First-principles data

Within PBEsol on rescaled r²SCAN geometries, a freestanding NW (wire axis ∥ [0001], D = 0.65 nm) of TaSi2 (No. 180) (15-atom Ta5Si10 repeat unit) (remark: not checked against measurements; partly reconstructed from the ideal cut) is found to have an E − E_bulk per atom at 0 K of 1.206 eV atom⁻¹ and an excess energy normalized by the nominal surface area at 0 K of 2.18 J/m^2.
Mg- and Ta-codoped o-ZrO2 (Pca2₁), Mg at 6.25% and Ta at 12.5% of the cation sublattice (zero pressure, one Zr26Ta4Mg2O64 SQS) was studied in r²SCAN+rVV10, where its effective coordination number (ECN) of O equals 3.3 and its mean O bond length equals 2.123 angstrom.
Within r²SCAN+rVV10, a surface N atom (bonded to H and 2 Si; donating an H bond to N; level with the adsorbate-free surface's top heavy atom) beside reacted acetic acid (split into C2H3O2 (on Si) and H (on N)) on bare (10-10) face of beta-Si3N4 (adsorption density 0.76 nm⁻²) (remark: other products may be lower) is found to have a bonded N–H distance of 1.03 angstrom, a shortest N–Si bond of 1.69 angstrom, a longest N–Si bond length of 1.72 angstrom and a H···N distance as donor D in D–H···N of 2.05 angstrom.
Within HSE06 hybrid DFT, scandium substituting for hafnium complexed with nitrogen substituting for oxygen in monoclinic HfO2 (No. 14) (energetically preferred configuration in each charge state) (remark: the supercell may bias an open shell's anisotropy; not checked against measurements) is found to have a minimum principal component of the elastic dipole tensor, charge state +1, Fermi level at the valence band maximum (positive for expansion) of -0.9 eV, an elastic dipole tensor, middle principal component, q = +1, EF at VBM, positive if the defect expands the lattice of 1.0 eV and a largest elastic dipole eigenvalue at charge +1, Fermi energy at the valence-band maximum (positive if the lattice expands) of 7.0 eV.
Within r2SCAN meta-GGA, an O atom (bonded to 4 In; 3.44 Å from the defect) at interstitial H (charge -1; as a hydroxyl; nearest metals In at 2.5 Å, In at 2.6 Å, In at 2.8 Å, In at 2.9 Å and In at 3.3 Å) in amorphous In2O3 (a-In2O3) (remark: such values missed their lab check; a learned potential made the glass; it may ionize in a larger cell; metals trap two of the electrons, and in HSE06 such forms are almost never as stable as charge +1) is found to have a C_Q(¹⁷O) of 1.32 MHz and an EFG tensor asymmetry of 0.36.
Within r²SCAN+rVV10, an α-In2Se3-type monolayer of GaInS2Se (S-Ga-Se-In-S from the bottom) (the polar form is the one with its fourfold metal below, in the reversed form with its fourfold metal above, on the polar form's lattice) (remark: not checked against measurements) is found to have a ΔE relative to the polar phase of 420.10 meV per 5-atom cell and a V(top vacuum) − V(bottom vacuum) of 1.260 V.
Within HSE06 on r²SCAN geometries, a Ga atom (bonded to 5 O; 3.35 Å from the defect) at interstitial H (charge -1; as H on metal; nearest metals Ga at 1.6 Å, Zn at 1.8 Å, Ga at 3.0 Å, Ga at 3.1 Å and Ga at 3.2 Å) in a-Ga-Zn-O (cation ratio Ga:Zn = 2:1) (remark: such values missed their lab check; a learned potential made the glass; usually not the lowest form at this charge; includes a lasting rearrangement of the glass) is found to have a ⁷¹Ga NMR quadrupolar coupling parameter C_Q of -9.2 MHz.
A Zn atom (bonded to 4 O at 1.92 to 2.07 Å) in a-In-Zn-O (cation ratio In:Zn = 1:5) (melt-quench model no. 4, without defects) was studied in r2SCAN meta-GGA (remark: such values missed their lab check; a learned potential made the glass), where its zinc-67 quadrupolar coupling C_Q equals 16.3 MHz and its EFG tensor asymmetry equals 0.35.
a substitutional silicon defect (Si_C) near the SiO2-on-SiC interface (4H polytype, (1-100) plane) (4H-SiC side of interface 1, depth 5.6 Å, site with 4 Si neighbors) was studied in r2SCAN meta-GGA (remark: one site in one model; the same calculation in HSE06 missed its lab check), where its U_eff = E(q+1) + E(q−1) − 2E(q) at q = +1 equals 0.31 eV.
Within DD-PBE0 on HSE06 geometries, Ga on Al's site next to interstitial Cu in alpha-Al2O3 (R-3c) (charge +3, spin 1, about C1 symmetry, nucleus: O with 4 Al at 1.91 to 2.12 Å and 1 Cu at 1.92 Å, 1.92 Å from the atom with the most spin, the higher in isotropic coupling's size of 2 such) is found to have a ¹⁷O isotropic hyperfine coupling constant of -20.1 MHz, an anisotropic part b of the ¹⁷O hyperfine interaction (A∥ = a_iso + 2b) of -14.9 MHz, an electric quadrupole interaction constant eQV_zz/h of O-17 of -3.49 MHz and a Voronoi spin population of the atom of 0.154 electrons.
Within r²SCAN+rVV10, the reaction Sc* + 3 F* + 3 iPrOH(g) → Sc vacancy + Sc(OiPr)3(g) + 3 HF(g) at a top Sc atom (originally bonded to 5 F) on (100) ScF3 at the fivefold site (1.62 nm^2 surface supercell) (remark: this method missed its lab check on which materials etch; includes a rearrangement of the surface; the vacancy's form may be peculiar to r2SCAN+rVV10) is found to have an overall energy of reaction per atom etched of 7.02 eV.
The etch step (*Ge)2(*GeH)Ge• + CH3F(g) → (*Ge)2(*GeH)GeF + CH3(g) (the dangling bond taking F from CH3F) on H-terminated Ge(100)-(2×1) (one H per dimer atom) (supercell cross-section 1.28 nm²) was studied in RPBE//r²SCAN+rVV10 (remark: r2SCAN+rVV10 missed its lab check on barriers; semilocal DFT tends to lower or remove radicals' barriers), where its activation energy Ea with respect to the adsorbed reactant state equals 0.82 eV, its ETS (relative to separated reactants) equals 0.96 eV, its activation energy of the reverse reaction starting from the adsorbed products equals 0.58 eV and its overall activation energy (maximum energy rise from any state to any later state, desorption included) equals 0.96 eV.